{"compound": "In5Co", "space_group": "I4/mcm", "system": "(100)-oriented surface, 6.9 Å film", "method": "HSE06 hybrid DFT", "remark": "doubtful: it includes the strain energy of another functional's geometry", "surface energy [J/m2]": 0.55}
{"compound": "NiFe4Mn", "space_group": "Amm2", "system": "(010)-oriented surface, 8.5 Å film", "method": "HSE06 hybrid DFT", "remark": "doubtful: it includes the strain energy of another functional's geometry", "surface energy [J/m2]": 1.75}
{"compound": "Ru2Mo4NbTi", "space_group": "R-3m", "system": "(10-10)-oriented surface, 6.4 Å film", "method": "DFT (PBEsol)", "surface energy [J/m2]": 2.89}
{"compound": "Ga2SbS4", "space_group": "I4/m", "system": "(100)-oriented surface, 10.8 Å film", "method": "AM05", "remark": "doubtful: it includes the strain energy of another functional's geometry", "surface energy [J/m2]": 0.19}
{"compound": "AlCuCo", "space_group": "P21/m", "system": "(100)-oriented surface, 11.5 Å film", "method": "HSE03", "remark": "doubtful: it includes the strain energy of another functional's geometry", "surface energy [J/m2]": 1.74}
{"compound": "NiVLaP2", "space_group": "I-4m2", "system": "(100)-oriented surface, 5.7 Å film", "method": "DFT (PBEsol)", "surface energy [J/m2]": 1.76}
{"compound": "MoNbO4", "space_group": "I-4m2", "system": "(100)-oriented surface, 4.0 Å film", "method": "HSE06 hybrid DFT", "remark": "doubtful: it includes the strain energy of another functional's geometry", "surface energy [J/m2]": 0.89}
{"compound": "W3VTa2", "space_group": "P4/mmm", "system": "(110)-oriented surface, 4.5 Å film", "method": "PET-OMat-S (machine-learned potential)", "surface energy [J/m2]": 2.68}
{"compound": "RhLaP", "space_group": "I41md", "system": "(110)-oriented surface, 5.8 Å film", "method": "HSE06 hybrid DFT", "remark": "doubtful: it includes the strain energy of another functional's geometry", "surface energy [J/m2]": 1.16}
{"compound": "PtCo4Ir", "space_group": "P-3m1", "system": "(11-20)-oriented surface, 7.8 Å film", "method": "r2SCAN meta-GGA", "surface energy [J/m2]": 2.28}
{"compound": "Al4AgLaGe2", "space_group": "R-3m", "system": "(10-10)-oriented surface, 6.1 Å film", "method": "DFT-LDA", "remark": "doubtful: it includes the strain energy of another functional's geometry", "surface energy [J/m2]": 1.27}
{"compound": "PdNa2Se2", "space_group": "Cmc21", "system": "(100)-oriented surface, 3.7 Å film", "method": "r2SCAN meta-GGA", "surface energy [J/m2]": 0.66}
{"compound": "OsNaO3", "space_group": "Pnma", "system": "(001)-oriented surface, 10.6 Å film", "method": "vdW-DF", "remark": "doubtful: it includes the strain energy of another functional's geometry", "surface energy [J/m2]": 1.10}
{"compound": "Zn2Ag2Ca", "space_group": "I4/mmm", "system": "(100)-oriented surface, 4.1 Å film", "method": "HSE06 hybrid DFT", "remark": "doubtful: it includes the strain energy of another functional's geometry", "surface energy [J/m2]": 0.74}
{"compound": "Rb2CdFCl3", "space_group": "Immm", "system": "(010) surface, 12.9 Å film", "method": "HSE06 hybrid DFT", "surface energy [J/m2]": 0.19}
{"compound": "ordered Sn0.25Ge0.75", "space_group": "R-3", "system": "(11-20)-oriented surface, 5.2 Å film", "method": "HSE06 hybrid DFT", "remark": "doubtful: it includes the strain energy of another functional's geometry", "surface energy [J/m2]": 0.59}
{"compound": "NaCl-type neptunium mononitride", "system": "(001)-oriented surface, 4.8 Å film", "method": "PBEsol+SOC", "surface energy [J/m2]": 1.53}
{"compound": "LaMg3", "space_group": "P63/mmc", "system": "(0001)-oriented surface, 7.9 Å film", "method": "sX-LDA", "remark": "doubtful: it includes the strain energy of another functional's geometry", "surface energy [J/m2]": 0.82}
{"compound": "W4AlSe8", "space_group": "F-43m", "system": "(001) surface, 10.1 Å film", "method": "HSE06 hybrid DFT", "remark": "doubtful: it includes the strain energy of another functional's geometry", "surface energy [J/m2]": 0.29}
{"compound": "Zn4Ag", "space_group": "I4/mmm", "system": "(001)-oriented surface, 9.6 Å film", "method": "PET-OMat-S (machine-learned potential)", "surface energy [J/m2]": 0.88}
{"compound": "SnCs2Br4I2", "space_group": "I4/mmm", "system": "(101)-oriented surface, 12.8 Å film", "method": "PET-OMAD-S (machine-learned potential)", "surface energy [J/m2]": 0.04}
{"compound": "Al3V5", "space_group": "I-4m2", "system": "(100)-oriented surface, 5.5 Å film", "method": "DFT (PBEsol)", "surface energy [J/m2]": 2.42}
{"compound": "RbCuCl3 (rubidium copper trichloride)", "space_group": "I4/mmm", "system": "(100)-oriented surface, 13.6 Å film", "method": "HISS", "remark": "doubtful: it includes the strain energy of another functional's geometry", "surface energy [J/m2]": 0.12}
{"compound": "Ga2In2N3As", "space_group": "Cm", "system": "(010)-oriented surface, 6.8 Å film", "method": "HSE06 hybrid DFT", "remark": "doubtful: it includes the strain energy of another functional's geometry", "surface energy [J/m2]": 0.51}
{"compound": "YInBi2", "space_group": "P4/mmm", "system": "(110) surface, 11.8 Å film", "method": "DFT-LDA", "remark": "doubtful: it includes the strain energy of another functional's geometry", "surface energy [J/m2]": 0.58}
{"compound": "Y3Ge2Si2", "space_group": "C2/m", "system": "(001)-oriented surface, 6.7 Å film", "method": "DFT (PBEsol)", "surface energy [J/m2]": 1.14}
{"compound": "Bi2AuSb", "space_group": "R-3m", "system": "(10-10)-oriented surface, 5.0 Å film", "method": "r2SCAN meta-GGA", "surface energy [J/m2]": 0.27}
{"compound": "Cd3Zn2SeTe4", "space_group": "R3m", "system": "(11-20) surface, 6.6 Å film", "method": "DFT-LDA", "remark": "doubtful: it includes the strain energy of another functional's geometry", "surface energy [J/m2]": 0.37}
{"compound": "Al5PAsSb3", "space_group": "Imm2", "system": "(010)-oriented surface, 6.3 Å film", "method": "r2SCAN+D3(BJ)+SOC", "remark": "doubtful: it includes the strain energy of another functional's geometry", "surface energy [J/m2]": 0.88}
{"compound": "LaRhPF", "space_group": "P4/nmm", "system": "(100) surface, 7.8 Å film", "method": "r2SCAN meta-GGA", "surface energy [J/m2]": 1.11}
{"compound": "Hf3ZnGa3", "space_group": "C2/m", "system": "(001) surface, 12.3 Å film", "method": "DFT (PBEsol)", "surface energy [J/m2]": 2.09}
{"compound": "CaMg2Cu4", "space_group": "I4/mmm", "system": "(100) surface, 16.4 Å film", "method": "r2SCAN meta-GGA", "surface energy [J/m2]": 1.25}